First-principles data

cubic C in Fd-3m, substitutional Mo, charge 0, spin 1, about Td symmetry, nucleus: Mo with 12 C at 1.86 to 2.59 Å, part of the defect and with the most spin / HSE06 (remark: not checked against measurements) / ⁹⁵Mo quadrupolar coupling constant CQ: 0.00 MHz
a single Mo adatom at an A step (with a square microfacet) of Re(0001) / PBEsol (remark: the same calculation in r2SCAN+rVV10 missed its lab check on barriers) / hopping activation energy on the upper side of the step, on the terrace: 0.498 eV / step-edge diffusion barrier (hopping along the step's foot): 0.781 eV / Ea for step descent by hopping (initial state at the upper step edge): 1.157 eV / Ehrlich–Schwoebel barrier for hopping (step-descent saddle energy minus terrace saddle energy): 0.807 eV / step-edge exchange barrier for downward transport, referenced to the adatom at the upper edge: 0.654 eV / ES barrier for descent by exchange, E_saddle(step) − E_saddle(terrace): 0.303 eV
cubic ruthenium silicide (RuSi) in Pm-3m, Br diffusing interstitially, Br replacing Si by kick-out, maximum-energy transition state for long-range migration in all three dimensions, coordination of Br: 3 Si + 6 Ru, host Si shifted off lattice sites / r2SCAN (remark: rough, from a coarse k-mesh) / trace of the relaxation volume tensor: 34.2 Å3
F-terminated m-ZrO2(-111) (18.0 F nm⁻²), top Zr atom (originally bonded to 6 F; already out on the surface, 6.4 Å from its lattice site) carrying 3 NMe2 (the surface has 3 F fewer), reconstructed surface, 1.33 nm² cell / r2SCAN+rVV10 (remark: the surface has many rebuilt forms, and lower ones may exist; the surface is metastable, as it has a lower form) / Bader charge on Zr: 2.45 e / sum of the Bader charges of the ligands: -1.55 e / outward relaxation of the Zr atom: 0.11 Å / shortest surface bond of the Zr atom: 2.31 Å / number of bonds anchoring the zirconium atom to the surface that remain: 3
BN in F-43m, Si on B's site next to Si on B's site, in its lowest form at each charge / r2SCAN (remark: not checked against measurements) / algebraically smallest eigenvalue of Pij, the elastic dipole tensor, in the 0 charge state (positive if the crystal expands): 27.7 eV / P2 (q = 0), elastic dipole tensor eigenvalue with P1 ≤ P2 ≤ P3 (positive for expansion): 39.0 eV / largest principal value of the elastic dipole tensor in charge state 0 (positive for lattice expansion): 40.1 eV
(110) surface of tungsten with a 2×1 superstructure of oxygen in threefold hollows at half-monolayer coverage, O atom (in ClMoO2; bonded to Mo, and to 3 W of the surface) of reacted MoO2Cl2 (split into ClMoO2 (on W) and Cl (on W)), θ = 0.88 nm⁻² / PBEsol ΔSCF on r2SCAN+rVV10 geometries (remark: not checked against measurements; other products may be lower) / O 1s binding energy shift relative to O bonded to Mo in gas-phase MoO2Cl2 (work function of the adsorbate-free surface added): -2.30 eV
N2 adsorbed on aminated monoclinic HfO2(001), with 3.8 bridging NH2 and 3.8 bridging OH per nm², coverage 0.95 per nm², intact / r2SCAN+rVV10 (remark: the surface is metastable, as it has a lower form) / surface distortion energy: 0.03 eV / adsorbate distortion energy: 0.00 eV / adsorbate-slab interaction energy, excluding deformation energies: -0.28 eV / ΔEc,nl on adsorption (nonlocal dispersion term): -0.14 eV / ΔZPE of adsorption: 0.04 eV / largest harmonic wavenumber of the adsorbed species: 2416 cm^-1
cubic CeO2, O-site vacancy, spin state with total moment 0 μB for defect charge +2 and 1 μB for defect charge +1 / r2SCAN (remark: depends on the cell's size; such barriers missed their lab check, and real ones can be far lower) / classical electron capture barrier at charge +2 from the configuration coordinate diagram: 0.02 eV / Marcus-theory energy barrier to electron capture, initial charge +2: 0.02 eV
Ga-doped Zn2SnO4 (P4122), 12.5% Ga_Zn, 3.1×10²¹ cm⁻³, ordered array of neutral impurities, 6 nearest-neighbor O, pure host's r2SCAN lattice, local symmetry 2, spin-orbit coupling neglected / r2SCAN (remark: the same calculation in HSE06 missed its lab check; another form is close in energy, and other methods may prefer it) / calculated band-gap change ΔEg for jellium electron doping of the pure host to the same carrier concentration: -0.042 eV / optical gap widening in a charged cell of the undoped host with as many extra electrons and a uniform positive background: 1.892 eV / optical mass m_opt with the donors replaced by host atoms and jellium at the same free-electron count: 0.585 m0 / bare plasma energy of the jellium-doped host at the same electron density: 2.70 eV
Cu(Me-amd)(g) + H(g) → Cu(CH3NC(CH2)NCH3)(g) + H2(g), Me-amd: N,N'-dimethylacetamidinate / ωB97X-D3(BJ) / first product's Hirshfeld charge on copper: 0.38 e / new H-H bond length (product 2): 0.76 Å / second-product Mayer bond order for the new H-H bond: 1.00
orthorhombic Si2N2O in Cmc2_1, Si-site Al paired with an O-on-N antisite, charge -1, spin 1/2, about C1 symmetry, nucleus: Si with 1 O at 1.62 Å and 2 N at 1.74 to 1.75 Å, with the most spin / PBEsol on HSE06 geometries (remark: this charge is never the stable one; the isotropic part lacks core polarization) / ²⁹Si isotropic hf coupling (Axx + Ayy + Azz)/3: -882 MHz / A_dip(²⁹Si) (A∥ = A_iso + 2A_dip): -55.1 MHz
3C-SiC, C-site vacancy paired with an interstitial H atom, 3C polytype, charge +3, nearly C3v symmetry, atom: the defect's H, with 2 Si as neighbours / r2SCAN (remark: the H fills the vacancy) / bond angle θ(Si-H-Si): 117 °
hydroxylated anatase TiO2(001) surface (4.7 terminal OH/nm²), surface Ti atom (bonded to 6 O; 1.5 Å below the adsorbate-free surface's top heavy atom) beside intact adsorbed BuPO3H2, θ = 0.78 nm⁻² / PBEsol ΔSCF on r2SCAN+rVV10 geometries (remark: its lab check passed, but had no case like this; the real surface's full reconstruction is left out; its calibration, in a metal, may not carry over; less sure for a transition metal in a compound) / EB(Ti 2p3/2) (adsorbate-free surface E_vac = 0, calibrated to one experimental line): 462.62 eV
zinc-blende ZnS in F-43m, Zn-site Pb / DD-RSH-CAM / emission bandwidth at 300 K for electron capture by a center of charge +1: 0.41 eV
IrSi in Pnma, neutral Si vacancy / PBEsol on r2SCAN geometries (remark: not checked against measurements) / E_f (bulk Si reference): 3.62 eV
interstitial H near the Al2O3/In-terminated InP(001) interface, 6.1 Å into the InP from interface 2, the lower cation-terminated (001) face of InP against Al2O3, bonded to 1 P at charge +1, bonded to 1 In at charge -1, Fermi level at the VBM of InP, against H2 molecules / r2SCAN (remark: one site in one model; its depth differs with its charge; not checked against measurements) / E_form(q = -1): 2.37 eV